Calculated properties

With TM, we obtain for Ti10AlGa (C2/m) a density of states within about 0.4 eV of the Fermi energy of 1.244 states/eV per atom and a ΔE_mix vs. Cmmm Ti5Al and Cmmm Ti5Ga of 0.695 meV atom⁻¹.
With PET-MAD-S 1.6 (machine-learned potential), we obtain for CaScZn4 (No. 47) (-2% equibiaxial strain in (001)) a mean atomic volume of 18 Å^3/atom.